First-principles data

Formula	Symmetry	System	Theory	Remark	Result
V4SrO10	P-1	palladium-for-vanadium substitution (site 2 of 4), substituted fraction x = 1/8	r²SCAN+D3(BJ)-ATM	-	calculated widest gap near the Fermi level 0.821 eV; calculated gap between filled and empty levels 0.111 eV
Cd3BeTe4	P-43m	gold-for-beryllium substitution, substituted fraction x = 1/4	hybrid DFT (HSE06)	-	calculated widest gap near the Fermi level 1.645 eV; calculated gap between filled and empty levels 0.000 eV
NbZn7Se8	Cm	close pair	DFT (PBEsol)	doubtful	calculated widest gap near the Fermi level 0.828 eV
Mg5CaAs4	P-3m1	-	HSE06+SOC	-	calculated widest gap near the Fermi level 1.571 eV; calculated gap between filled and empty levels 1.571 eV
In2Si2O7	Fd-3m	Au substituting for Si, 1 in 8	DD-RSH-CAM	-	calculated widest gap near the Fermi level 3.699 eV; calculated gap between filled and empty levels 3.699 eV; net spin moment of the cell 1 μB; largest spin moment on one atom 0.368 μB
scandium aluminate perovskite	Pnma	germanium-for-aluminum substitution, dopant: Ge, 12.5%	hybrid DFT (HSE06)	-	calculated widest gap near the Fermi level 4.509 eV; calculated gap between filled and empty levels 1.235 eV; net spin moment of the cell 1 μB; largest spin moment on one atom 0.302 μB
magnesium orthotitanate	P4122	platinum-for-magnesium substitution (6-fold site), substituted fraction x = 1/8	hybrid DFT (HSE06)	-	calculated widest gap near the Fermi level 2.707 eV; calculated gap between filled and empty levels 2.707 eV
ordered ZnS0.25Se0.25Te0.5	I-4	neutral tellurium vacancy (site 1 of 2), periodic cell with 32 atoms	hybrid DFT (HSE06)	-	calculated widest gap near the Fermi level 2.363 eV; calculated gap between filled and empty levels 2.363 eV
CoAg2ScF7	Imma	oxygen-for-fluorine substitution (next to 1 Sc), substituted fraction x = 1/28	hybrid DFT (HSE06)	not the ground state	calculated widest gap near the Fermi level 2.832 eV; net spin moment of the cell 13 μB; largest spin moment on one atom 2.864 μB
ordered GeSe0.25Te0.75	Cm	neutral selenium on the tellurium site (site 1 of 2), periodic cell with 24 atoms	hybrid DFT (HSE06)	-	calculated widest gap near the Fermi level 0.667 eV; calculated gap between filled and empty levels 0.667 eV
AlRbSbH	R3m	-	DSH	-	calculated widest gap near the Fermi level 2.866 eV; calculated gap between filled and empty levels 2.866 eV
cesium nitrite	P3121	-	RS-DDH	-	calculated widest gap near the Fermi level 6.559 eV; calculated gap between filled and empty levels 6.559 eV